First-principles data

delafossite AgScO2 (space group R-3m) was studied in DFT-r2SCAN, where its volume per atom equals 13.8 Å3/atom. CaEu(CO₃)₂ (space group No. 31) was studied in DFT-r2SCAN, where its volume per atom equals 12.0 Å3/atom.